DFT results

Q: What does AM05 give for tetragonal Zr2TiZn3 (space group P4/mmm) (remark: doubtful: it includes the strain energy of another functional's geometry)?
A: The formation energy per atom is -0.26 eV per atom.

Task: estimate the LDA result for tetragonal Rh2Co3 (space group I4/mmm) (at 6 GPa).
Answer: net magnetic moment μ 0.91 μ_B/atom

Q: What does PBEsol give for tetragonal MoCo2Cu (space group I4/mmm)?
A: The θD^el is 490.7 K.

Q: What does HSE06 give for rhombohedral Mg2LaBiO6 (space group R3) (R3 order with 100% unlike pairs)?
A: The calculated electronic band gap is 3.16 eV.

Q: What does AM05 give for rhombohedral Ta2V3Rh (space group R-3m)?
A: The calculated electronic band gap is 0.00 eV.

Q: What does r2SCAN+D3(BJ) give for W3ZrS7Te (space group P3m1)?
A: The ρ is 6.960 g/cm³, the average nearest-neighbor distance is 2.474 Å, the lattice parameter a is 3.302 Å, the lattice parameter c is 25.14 Å and the ⟨dNN⟩ (Zr site, 6-fold coordination) is 2.512 Å.

Task: estimate the LDA result for hexagonal PtCoAl (space group P6_3/mmc).
Answer: density of states N(E) averaged over approximately EF ± 0.2 eV 0.916 states/eV per atom, electron spin polarization in an energy window around EF -5.24 % and highest spin moment of any atom 0.397 Bohr magnetons

Q: What does HSE06 give for tetragonal RhCo2Ni2Al5 (space group P4/mmm)?
A: The density of states N(E) averaged over approximately EF ± 0.2 eV is 0.211 states/eV per atom, the Hill shear modulus is 121.0 GPa, the VRH-averaged elastic modulus E is 299.9 GPa, the second-order elastic constant C11 is 330.7 GPa, the second-order elastic constant C12 is 118.5 GPa and the second-order elastic constant C13 is 130.1 GPa.

Q: What does GW (G₀W₀@HSE06) give for orthorhombic Pb3CdSe4 (space group Amm2)?
A: The calculated Eg^dir is 1.222 eV and the median of the optical transition energies is 3.422 eV.

Task: estimate the r²SCAN result for tetragonal CsHI2 (space group I4/mcm) (-1.5% uniaxial strain along [100]).
Answer: atomic volume 42.8 Å3/atom

Task: estimate the rSCAN result for PbAl2SnO6 (space group P4/mmm).
Answer: formation energy per atom -2.14 eV per atom

Task: estimate the r²SCAN result for tetragonal Ca4SbS2Cl (space group I4/mmm).
Answer: formation energy per atom -2.04 eV per atom

Task: estimate the rVV10 result for orthorhombic PbH3Br (space group Cmc2_1) (remark: without LO-TO splitting).
Answer: highest phonon wavenumber at q = 0 (without LO–TO splitting) 1773 cm⁻¹

Q: What does evGW0@r2SCAN give for monoclinic MgBePbSiAs4 (space group C2)?
A: The calculated electronic band gap is 0.57 eV.

Task: estimate the RPA@r2SCAN result for cubic LiVOsSn (space group F-43m) (remark: doubtful: it includes the strain energy of another functional's geometry).
Answer: formation energy per atom -0.23 eV per atom

Q: What does PET-OMat-S (machine-learned potential) give for RbTlZn2Bi2 (space group P-3m1)?
A: The wavenumber of the lowest-lying optical phonon at the Brillouin zone centre (negative if imaginary) is 34.97 cm⁻¹.